{"compound": "hafnium zirconate (HfZrO₄)", "space_group": "P1̄", "system": "Sc_{Zr}, atomically ordered alloy", "method": "DD-RSH-CAM", "remark": "less sure for a partly filled d or f shell; this method missed its lab check", "transition level ε(+2/+1) measured from the VBM [eV]": 1.08, "transition level ε(+2/+1) measured down from the CBM [eV]": 5.45, "transition level ε(+1/-1) measured from the VBM [eV]": 1.69, "transition level ε(+1/-1) measured down from the CBM [eV]": 4.84}
{"compound": "α-quartz SiO2", "space_group": "P3221", "system": "interstitial B, net spin 0 μB at charge -1 and 1 μB at charge -2, in a metastable form at charge -2", "method": "HISS", "remark": "this method missed its lab check", "transition level ε(-1/-2) measured from the VBM [eV]": 8.37, "transition level ε(-1/-2) measured down from the CBM [eV]": 0.61}
{"compound": "4H-carborundum", "system": "B_{Si}–Mg_{Si} pair, Si_k–Si_k site pair, M(q = -2) = 1 μ_B, M(q = -3) = 0 μ_B, with the q = -3 state metastable", "method": "DD-r2SCAN", "remark": "the pair isn't bound at some charges", "transition level ε(-2/-3) measured from the VBM [eV]": 2.30, "transition level ε(-2/-3) measured down from the CBM [eV]": 1.20}
{"compound": "Co on Mo's site in free-standing monolayer 2H-MoS2", "method": "dielectric-dependent range-separated hybrid r2SCAN", "remark": "a charge is only barely stable; such values missed their lab check", "transition level ε(-1/-2) measured from the VBM [eV]": 2.63, "transition level ε(-1/-2) measured down from the CBM [eV]": 0.12, "Fermi-level position of the -1/-2 charge-state transition, with the vacuum level as zero [eV]": -4.03}
{"compound": "2H-molybdenum(IV) selenide", "system": "Crᵢ", "method": "DD-RSH-CAM", "remark": "a lower state may be missing; a less sure level; may be too deep; less sure for a partly filled d or f shell; this method missed its lab check", "transition level ε(+1/0) measured from the VBM [eV]": 1.19, "donor ionization energy (+1/0) [eV]": 0.20}
{"compound": "gallium monoarsenide (GaAs)", "system": "Fe_{Ga}, most favourable atomic arrangement for each defect charge", "method": "DD-r2SCAN", "acceptor ionization energy (0/-1) [eV]": 0.57, "shift per unit pressure of the (0/-1) defect level measured from the valence band edge, ET − EV [meV/GPa]": 1, "d(EC − ET)/dp, 0/-1 level [meV/GPa]": 112, "lab value": "GaAs (F-43m): defect level above the valence band = 380 meV (for Fe, acceptor, one of two levels)"}
{"compound": "monoclinic HfO2", "space_group": "P21/c", "system": "C on O's site next to Sc on Hf's site, in its lowest form at each charge", "method": "hybrid DFT (HSE06)", "remark": "its two charges lie on unlike sites or axes; not checked against measurements", "transition level ε(+3/+2) measured from the VBM [eV]": 2.76, "shift per unit pressure of the (+3/+2) defect level measured from the valence band edge, ET − EV [meV/GPa]": -40, "d(EC − ET)/dp, +3/+2 level [meV/GPa]": 41}
{"compound": "diamond cubic Si", "space_group": "Fd-3m", "system": "S on Si's site next to Zn on Si's site, in its lowest form at each charge", "method": "DD-r2SCAN", "transition level ε(+1/0) measured from the VBM [eV]": 0.03, "shift per unit pressure of the (+1/0) defect level measured from the valence band edge, ET − EV [meV/GPa]": -6, "d(EC − ET)/dp, +1/0 level [meV/GPa]": -11}